Calculated properties

We ran PBEsol+DMFT on a substitutional Co impurity at the Ir site (Co<sub>Ir</sub>) (site 2 of 2) in Ir<sub>6</sub>CrV (P-6m2) (1 out of 18) and found that its maximum long-time d-shell magnetic moment in the paramagnetic phase is 0.378 μB and its maximum instantaneous local moment of a d shell is 2.072 μB. We ran DFT-PBEsol on CoFe<sub>2</sub>B<sub>2</sub> (P4/mbm) and found that its average volume per atom is 8.3 Å^3/atom. We ran rev-vdW-DF2+U on a substitutional N impurity at the O site (NO) (site 4 of 6) in MnRbO<sub>2</sub> (P-1) (1 out of 12) (remark: not the ground state) and found that its total magnetic moment per cell is 23 μB and its max. atomic spin moment m<sub>s</sub> is 3.875 μB. We ran MACE-MPA-0 (machine-learned potential) on a substitutional vanadium impurity at the Nb site (14-fold site) in Nb<sub>6</sub>CP<sub>2</sub> (C2/m) (1 out of 18) and found that its substitutional energy is 0.33 eV. When a substitutional Mo impurity at the Nb site (MoNb) in barium aluminum niobate (Fm-3m) (1 out of 4) is calculated with PBEsol+SOC, the total magnetic moment per cell is 0.994 μB, the max. atomic spin moment m<sub>s</sub> is 0.712 μB and the maximum magnitude of the site-projected orbital moment is 0.337 μB. When Sr<sub>5</sub>Se<sub>4</sub>Te(100) (I4/m) (5.0 Å thin film) is calculated with PET-OMAD-S+D3(BJ) (machine-learned potential), the surface energy per unit area is 0.79 J m-2. When a neutral Cl-on-Ge antisite in MnGeCl4 (C2/m) (36-atom cell, from the pure elements) is calculated with DFT (r2SCAN) (remark: doubtful: it includes the strain energy of another functional's geometry), the E<sub>f</sub> is 3.84 eV. We ran DFT (r2SCAN) on Ti<sub>2</sub>LaO<sub>6</sub> (I-42m) and found that its a is 5.445 angstrom and its cell length c is 7.758 angstrom. When the (101) surface of Ti6CBi2 (I4/mmm) (14.5 Å film) is calculated with SOGGA (remark: doubtful: the average over energy may be far from the value at the Fermi level itself, and can even change the other way), the average DOS within approximately ±0.2 eV of the Fermi level is 1.093 states/eV per atom. Measurements on bulk Cs2AgBiCl6 (double perovskite, Fm-3m) find a band gap of 2.77 eV. When the (100) surface of Cs2AgBiCl6 (I4/m) (15.1 Å film) is calculated with hybrid DFT (HSE06), the calculated band gap E<sub>g</sub> is 2.79 eV. When Li3YAs2 (P-3m1) is calculated with DFT (r2SCAN), the average volume per atom is 17.5 Å^3/atom. We ran BEEF-vdW on InFe<sub>2</sub>Ti(110) (P4/mmm) (6.4 Å thin film) (remark: doubtful) and found that its net magnetic moment μ is 0.73 μB per atom. When Ru<sub>2</sub>NpSi<sub>2</sub>(100) (I4/mmm) (6.2 Å thin film) is calculated with DFT-PBEsol, the average DOS within approximately ±0.2 eV of the Fermi level is 1.978 states/eV per atom and the spin polarization ratio near the Fermi energy is 72.82 %. When neutral antisite Cd on the Ga sublattice (CdGa) in GaCd<sub>2</sub>CuS<sub>4</sub> (Cm) (32-atom host supercell) is calculated with HISS, the calculated largest gap near E<sub>F</sub> is 0.876 eV, the calculated electronic gap between occupied and empty levels is 0.000 eV and the max. atomic spin moment m<sub>s</sub> is 0.127 μB. When VNa<sub>3</sub>Br<sub>6</sub>(100) (C2) (13.4 Å thin film) is calculated with DFT-PBEsol, the net magnetic moment μ is 0.20 μB per atom. We ran DFT (r2SCAN) on a substitutional Se impurity at the Cl site (SeCl) in RhTlCs<sub>2</sub>Cl<sub>6</sub> (Fm-3m) (1 out of 24) and found that its total magnetic moment per cell is 1 μB and its max. atomic spin moment m<sub>s</sub> is 0.406 μB. We ran hybrid DFT (HSE06) on MgBeSe2 (Cm) and found that its calculated band gap E<sub>g</sub> is 3.70 eV. When VZr<sub>3</sub>N<sub>4</sub> (Pm-3m) is calculated with DFT-PBEsol (remark: not the ground state), the average volume per atom is 11.2 Å^3/atom. We ran DFT (r2SCAN) on a neutral Ge vacancy in CuGePSe (R3m) (28-atom cell, from the pure elements) and found that its E<sub>f</sub> is 1.91 eV. We ran OFR2 on Ti<sub>5</sub>HfN<sub>5</sub> (C2/m) (remark: doubtful: it includes the strain energy of another functional's geometry) and found that its E<sub>f</sub> is -1.86 eV per atom. When NbFr<sub>2</sub>Br<sub>6</sub>(111) (Fm-3m) (12.4 Å thin film) is calculated with optB86b-vdW, the WF is 4.08 eV. When FeMgRbCsH<sub>6</sub> (P3m1) is calculated with SG4, the B<sub>0</sub> is 21 GPa. When Ru3PtAl4 (R-3m) is calculated with LAK, the average DOS within approximately ±0.4 eV of the Fermi level is 0.328 states/eV per atom. When the (110) surface of IrPdCuGa (F-43m) (6.3 Å film) is calculated with BEEF-vdW, the WF is 5.16 eV.